Calculated properties

Crystal; Case; Method; Remark; Result
methyl-functionalized amorphous SiO₂ (model of SiOCH) with 2.8 Si-CH₃/nm² and 1.4 OH/nm²; "reaction O-H* + MoO2Cl2 → O-MoO2Cl* + HCl at a full inhibitor layer of (dimethylamino)trimethylsilane (bound by SiMe3(NMe2) + H* → SiC3H9* + C2H7N; 0.7 per nm²), in-plane cell area 1.45 nm², pressure of the gas 10 Pa"; transition-state theory on rev-vdW-DF2//r²SCAN+rVV10; "not checked against measurements; one patch of a glass that a learned potential made; the slab may have a lower form; with estimated vibrations"; "log10 of the net rate per site in s⁻¹, ignoring competing reactions (250 °C) -6.7; log10 of the net rate per site in s⁻¹, ignoring competing reactions (400 °C) -5.3; log10 of the net rate per site in s⁻¹, ignoring competing reactions (550 °C) -4.3"
bare TiN(100) surface; "reaction [C2H2N3]* + MoO2Cl2 → Cl* + [C2H2N3]MoO2Cl* at a full inhibitor layer of 1,2,4-triazole (bound by triazole → C2H2N3* + ½ H2; 5.6 per nm²), less one molecule per cell,, in-plane cell area 1.78 nm², pressure of the gas 10 Pa"; transition-state theory on r²SCAN+rVV10; "not checked against measurements; in the adsorbed product the ligand only bridges to the surface; the product can fall back, so it assumes a further step that takes 1 s; with estimated vibrations"; "log10 of the net rate per site in s⁻¹, ignoring competing reactions (250 °C) 1.6; log10 of the net rate per site in s⁻¹, ignoring competing reactions (400 °C) 3.4; log10 of the net rate per site in s⁻¹, ignoring competing reactions (550 °C) 1.2"
amorphous Si₃N₄ with surface densities of 4.3 NH₂ and 4.3 NH per nm²; "reaction Ru(tmm)(CO)3 → Ru(tmm)(CO)2* + CO (Ru(tmm)(CO)3 = tricarbonyl(trimethylenemethane)ruthenium) at a full inhibitor layer of acetylacetone (enol) (bound by Hacac + NH2* → C5H7O2* + NH3; 3.4 per nm²), less one molecule per cell,, in-plane cell area 1.16 nm², pressure of the gas 10 Pa"; transition-state theory on r²SCAN+rVV10; "not checked against measurements; from a constrained structure, not a true saddle; its edge-sharing tetrahedra may be unusually reactive; one patch of a glass that a learned potential made; the slab has a lower form; with estimated vibrations"; "log10 of the net rate per site in s⁻¹, ignoring competing reactions (150 °C) -15.7; log10 of the net rate per site in s⁻¹, ignoring competing reactions (250 °C) -12.7; log10 of the net rate per site in s⁻¹, ignoring competing reactions (350 °C) -10.7"
amorphous HfO₂ with 6.7×10¹⁴ OH/cm²; "reaction O-H* + Hf(MeCp)2Me2 → O-Hf(MeCp)2Me* + CH4 (Hf(MeCp)2Me2 = dimethylbis(methylcyclopentadienyl)hafnium) at a full inhibitor layer of bis(dimethylamino)dimethylsilane (bound by SiMe2(NMe2)2 + H* → SiC4H12N* + C2H7N; 1.7 per nm²), in-plane cell area 1.19 nm², pressure of the gas 10 Pa"; transition-state theory on HSE06-D3(BJ)//r²SCAN+rVV10; "not checked against measurements; crowded by its periodic images; one patch of a glass that a learned potential made; with estimated vibrations"; "log10 of the net rate per site in s⁻¹, ignoring competing reactions (150 °C) -14.9; log10 of the net rate per site in s⁻¹, ignoring competing reactions (250 °C) -12.7; log10 of the net rate per site in s⁻¹, ignoring competing reactions (350 °C) -11.1"
bare Ru(0001) surface; "reaction [C2H5O]* + HfI4 → I* + [C2H5O]HfI3 at a full inhibitor layer of ethanol (bound by EtOH → C2H5O* + ½ H2; 5.7 per nm²), less one molecule per cell,, in-plane cell area 1.57 nm², pressure of the gas 10 Pa"; transition-state theory on rev-vdW-DF2//r²SCAN+rVV10; "not checked against measurements; a lower path may exist; from a constrained structure, not a true saddle; the separated products may be too high; the top may be a constrained point on the way into the layer; with estimated vibrations"; "log10 of the net rate per site in s⁻¹, ignoring competing reactions (150 °C) -3.1; log10 of the net rate per site in s⁻¹, ignoring competing reactions (250 °C) -2.9; log10 of the net rate per site in s⁻¹, ignoring competing reactions (350 °C) -2.7"
bare Cu(111) surface; "reaction C5H7O2* + H2O → Hacac + OH* at a full inhibitor layer of acetylacetone (enol) (bound by Hacac → C5H7O2* + ½ H2; 2.7 per nm²), in-plane cell area 1.48 nm², pressure of the gas 10 Pa"; transition-state theory on rev-vdW-DF2//r²SCAN+rVV10; "r2SCAN+rVV10 missed its lab check on layers' densities and losses; an upper limit; from a constrained structure, not a true saddle; includes a rearrangement of the surface; with estimated vibrations"; "log10 of the net rate per site in s⁻¹, ignoring competing reactions (150 °C) 1.1; log10 of the net rate per site in s⁻¹, ignoring competing reactions (250 °C) 1.9; log10 of the net rate per site in s⁻¹, ignoring competing reactions (350 °C) 2.4; log10 of the net rate per site in s⁻¹, ignoring competing reactions (450 °C) 2.7"
amorphous Al₂O₃ with 7.2×10¹⁴ OH/cm²; "reaction [C3H7O]* + MoO2Cl2 → Cl* + [C3H7O]MoO2Cl at a full inhibitor layer of isopropanol (bound by iPrOH + OH* → C3H7O* + H2O; 3.6 per nm²), in-plane cell area 1.11 nm², pressure of the gas 10 Pa"; transition-state theory on HSE06-D3(BJ)//r²SCAN+rVV10; "not checked against measurements; from a constrained structure, not a true saddle; one patch of a glass that a learned potential made; the constraint may raise the top; the slab has a lower form; the true top may be higher; with estimated vibrations"; "log10 of the net rate per site in s⁻¹, ignoring competing reactions (250 °C) -1.4; log10 of the net rate per site in s⁻¹, ignoring competing reactions (400 °C) -1.4; log10 of the net rate per site in s⁻¹, ignoring competing reactions (550 °C) -1.4"
bare W(110) surface; "reaction [C5H7O2]* + Ru(tmm)(CO)3 → [C5H7O2]Ru(tmm)(CO)2* + CO (Ru(tmm)(CO)3 = tricarbonyl(trimethylenemethane)ruthenium) at a full inhibitor layer of acetylacetone (enol) (bound by Hacac → C5H7O2* + ½ H2; 2.7 per nm²), in-plane cell area 1.48 nm², pressure of the gas 10 Pa"; transition-state theory on r²SCAN+rVV10; "not checked against measurements; a higher saddle may lie on the way; from a constrained structure, not a true saddle; the top may be a constrained point on the way into the layer; with estimated vibrations"; "log10 of the net rate per site in s⁻¹, ignoring competing reactions (150 °C) -27.3; log10 of the net rate per site in s⁻¹, ignoring competing reactions (250 °C) -22.9; log10 of the net rate per site in s⁻¹, ignoring competing reactions (350 °C) -20.1"
bare Mo(110) surface; "reaction MoO2Cl2 → MoO2Cl* + Cl* at a full inhibitor layer of 2,2,6,6-tetramethyl-3,5-heptanedione (enol) (bound by Hthd → C11H19O2* + ½ H2; 1.3 per nm²), less one molecule per cell,, in-plane cell area 1.54 nm², pressure of the gas 10 Pa"; transition-state theory on r²SCAN+rVV10; "not checked against measurements; an upper limit; with estimated vibrations"; "log10 of the net rate per site in s⁻¹, ignoring competing reactions (250 °C) 4.2; log10 of the net rate per site in s⁻¹, ignoring competing reactions (400 °C) 4.2; log10 of the net rate per site in s⁻¹, ignoring competing reactions (550 °C) 4.1"
hydroxylated monoclinic ZrO2(-111), with 4.5 bridging OH per nm²; "reaction O-[C4H12NSi]* + Zr(NMe2)4 → O-Zr(NMe2)3* + [C4H12NSi]NMe2* (Zr(NMe2)4 = tetrakis(dimethylamido)zirconium) at a full inhibitor layer of bis(dimethylamino)dimethylsilane (bound by SiMe2(NMe2)2 + H* → SiC4H12N* + C2H7N; 2.3 per nm²), 1.33 nm² cell, gas at 10 Pa"; transition-state theory on HSE06-D3(BJ)//r²SCAN+rVV10; "not checked against measurements; from a constrained structure, not a true saddle; the final products' energy is unknown; the reference layer relaxed to a lower form; with estimated vibrations"; "log10 of the net rate per site in s⁻¹, ignoring competing reactions (150 °C) -49.2; log10 of the net rate per site in s⁻¹, ignoring competing reactions (250 °C) -41.4; log10 of the net rate per site in s⁻¹, ignoring competing reactions (350 °C) -36.1"